Computed values

Compound	Symmetry	Case	Theory	Remark	Result
CoAg4Al3	R3m	neutral Al-on-Ag antisite (AlAg) (site 1 of 4), 32-atom supercell, elemental reference states	SevenNet-l3i5 (machine-learned potential)	-	formation energy 0.32 eV
rhombohedral beta-CuCNS	-	substitutional Ru on the Cu site (RuCu), 1 of 8 replaced	r²SCAN+rVV10	-	net spin moment of the cell 3 μB; largest spin moment on one atom 1.641 μB
ordered Hf0.25Ti1.75N	Imm2	-	DFT-PBEsol	-	density of states within about 0.4 eV of the Fermi level 0.500 states/eV per atom; shear modulus (Hill average) 120.4 GPa; Young's modulus (Hill average) 304.5 GPa; Poisson's ratio (Hill average) 0.264; longitudinal speed of sound in a polycrystal 7.699 km/s; transverse speed of sound in a polycrystal 4.358 km/s
Ti4Pd4Zn	I4/mmm	-	PET-OMat-S (machine-learned potential)	-	formation energy -0.48 eV/atom
BaSnS3	Pnma	(010) face, 5.9 Å thick film	DFT-HSE06	-	electron affinity 3.37 eV
La5Ag4Al	P4/mmm	-	PET-OMat-S (machine-learned potential)	-	elastic constant C44 22.59 GPa; Poisson's ratio (Hill average) 0.311; longitudinal speed of sound in a polycrystal 3.353 km/s; transverse speed of sound in a polycrystal 1.755 km/s; elastic Debye temperature 192.5 K
Rh2Ni2AsP	P4mm	substitutional Co on the As site (CoAs), 1 of 4 replaced	DFT-PBEsol	-	substitution energy 2.75 eV
Sc2Rh4ZnSn	R-3m	Li substituting for Zn, 1 in 4	N12	doubtful: it includes the strain energy of another functional's geometry	substitution energy 0.90 eV
BaCoSi	P4/nmm	-	DFT-PBEsol	doubtful	spin polarisation near the Fermi level -1.25 %
Sc2Se3	Fddd	(001) face, 17.1 Å thick film	DFT-r2SCAN	-	ionization energy 5.49 eV
AgSnBi	I4mm	(100) face, 5.0 Å thick film	HISS	-	work function 3.90 eV
Y2HfGa2	-	(100)-oriented film, ~14 Å thick, indexed on the ordered crystal's axes, outermost Ga replaced by Al	DFT-HSE06	-	calculated band gap 0.00 eV
FeCo5Pd2	P3m1	-	DFT-r2SCAN	-	density of states within about 0.2 eV of the Fermi level 0.853 states/eV per atom; spin polarisation near the Fermi level -67.18 %; largest spin moment on one atom 3.017 μB
RbNaCuP	P21/m	-	evGW0@r²SCAN	-	calculated band gap 1.33 eV
Ag2In	Pnma	-	DFT-r2SCAN	-	density of states within about 0.4 eV of the Fermi level 0.279 states/eV per atom
Ba4Mg5La	P4/mmm	(110) face, 5.9 Å thick film	DFT-r2SCAN	-	calculated band gap 0.00 eV